4H-SiC, As–vacancy defect pair (AsSi–VSi), on the hexagonal site of Si and the quasi-cubic site of Si, net spin 2 μB at charge +1 and 3 μB at charge 0, in a metastable form at charge +1 by HISS (remark: the same atoms are lower as another defect; may be a broken-symmetry spin state; the spin is unsure) → total mass-weighted distortion ΔQ (+1/0) 1.02 amu^½ Å, max. atomic displacement, +1/0 0.14 Å
HfO2 (space group Pca21), N substituting for O (NO), on the O site with 4 Hf neighbours at a mean 2.18 Å, net spin 0 μB at charge +5 and 1 μB at charge +4, in a metastable form at charge +5 by DD-r2SCAN (remark: it has rearranged away from the named sites; one charge is never the lowest (negative U); an unsure charge correction; a lower structure may be missing) → total mass-weighted distortion ΔQ (+5/+4) 3.26 amu^½ Å, max. atomic displacement, +5/+4 0.17 Å